r2SCAN gives the 2p core orbital of gallium in tetragonal Mn$_2$Ga$_5$ (P4/mbm, No. 127) (reference: gallium, in space group 64) a binding energy from the Fermi level of 1116.45 eV, a binding energy shift of 0.05 eV, an initial state part of the shift of 0.06 eV and a screening part of the shift of -0.01 eV.